Simulation summary

A chlorine dopant on an oxygen site (site 4 of 5) in H4 Na2 Ni1 O10 Se2 (P-1, no. 2) (substitution level 1/20) was studied in HSE06, where its substitutional energy equals 1.8 eV.
The (010) surface of SrTa2O6 (C2/m) (5.8 Å film) was studied in GGA-PBEsol, where its specific surface energy equals 1.0 J m⁻².
Within PET-OMat-S (machine-learned potential), a neutral sulfur vacancy defect (site 5 of 6) in Hg2 S6 Te1 Zn5 (R3m, no. 160) (42-atom simulation cell, with respect to the elemental phases) is found to have a defect formation energy of 3.6 eV.
the manganese iridium chloride MnIrCl6 (C2, no. 5) was studied in HSE06, where its maximum local spin moment equals 4.089 μ_B.
A tellurium dopant on a sulfur site in Rb1 S1 Se2 Sn1 (P-1, no. 2) (x_Te = 25%) was studied in r²SCAN, where its lattice parameter a equals 7.007 Å, its unit-cell parameter b equals 7.412 Å, its cell length c equals 8.029 Å, its average of the 2 shortest interatomic distances from the doping site equals 2.826 Å and its atomic volume change ΔΩ/Ω_0 equals 3.257 %.
An indium dopant on a gallium site in hafnium gallium carbide Hf2GaC (P6_3/mmc, no. 194) (substitution level 1/8) was studied in r²SCAN, where its lattice parameter a equals 3.284 Å, its cell length c equals 14.04 Å, its average of the 12 shortest interatomic distances from the doping site equals 3.145 Å and its atomic volume change ΔΩ/Ω_0 equals 1.176 %.
Within PBEsol+D3(BJ), a (010)-oriented surface of cesium barium cadmium telluride Cs2BaCd2Te4 (C2/m, no. 12) (7.1 Å thick layer) (remark: doubtful: it includes the strain energy of another functional's geometry) is found to have a specific surface energy of 0.6 J m⁻².
Within GGA-PBEsol, the platinum cobalt silicide PtCo3Si2 (Pmc2_1, no. 26) is found to have a density of states within about 0.4 eV of the Fermi energy of 0.804 states/eV per atom, an electron spin polarization in an energy window around E_F of -17.67 % and a maximum local spin moment of 0.613 μ_B.